Computed values

Pd5AuCu8 (space group Amm2) (at 5 GPa) was studied in MACE-MPA-0 (machine-learned potential), where its cell volume per atom equals 13.2 Å³/atom. Fe4PtPd (space group F-43m) (-1% uniaxial strain along [001]) was studied in DFT-LDA, where its cell volume per atom equals 11.8 Å³/atom. Ni2CuSn4 (space group R-3m) was studied in DFT-LDA, where its density of states within about 0.2 eV of the Fermi energy equals 0.369 states/eV per atom. Within r2SCAN meta-GGA, RbIBr2 (space group R-3m) is found to have a cell volume per atom of 54.7 Å³/atom.